crystal & space group & theory & average DOS within approximately ±0.2 eV of the Fermi level [states/eV per atom] \\
\hline
tetragonal MgNb2Ir3 & P4/mmm & r2SCAN & 0.767 \\